DFT results

Within rev-vdW-DF2, the band of the N-H stretch of hydrogen-bonded NH bonded to two Si (the higher in wavenumber of 2 such; one mode per cell) at the reacting site after the step N-H* + SiH2I2 → N-SiH2I* + HI on (0001) surface of β-Si3N4 bearing 6.0 NH2 and 6.0 NH per square nanometer (in-plane cell area of 1.5 nm²) (remark: such values missed their lab check in r2SCAN+rVV10; the product may have lower forms) is found to have a harmonic normal-mode frequency of 3176 cm⁻¹.
Within ωB97M-V//ωB97X-D3(BJ), gas-phase elimination of atomic hydrogen from InH2(NH3)⁺ yielding InH(NH3)⁺ (remark: not checked against measurements) is found to have an energy change on dissociation at 0 K of 3.01 eV.
Within optB88-vdW//r2SCAN+rVV10, the reaction [C6H6N]* + MoCl5 → Cl* + [C6H6N]MoCl4 at a full inhibitor layer of aniline (bound by aniline + OH* → C6H6N* + H2O; 4.5 per nm²), less one molecule per cell, on a-Al2O3 with a surface OH coverage of 7.2 per nm² (A = 1.11 nm² per cell) (remark: not checked against measurements; from a constrained structure, not a true saddle; one patch of a glass that a learned potential made; the slab has a lower form) is found to have an E_TS relative to the separated reactants of -0.42 eV and an E_a from the adsorbed state of 0.44 eV.
A surface O atom (bonded to H and 3 La; donating an H bond to O; 0.4 Å above the adsorbate-free surface's top heavy atom) beside reacted MeOH (split into CH3O (on La) and H (on La and O)) on bare hexagonal La2O3(0001) (coverage 0.83 per nm²) was studied in PBEsol ΔSCF on r2SCAN+rVV10 geometries (remark: its lab check passed, but had no case like this; the substrate's O line converged slowly; other products may be lower; a little less sure, as it converged slowly), where its O 1s relative binding energy (substrate line set to zero) equals 1.94 eV.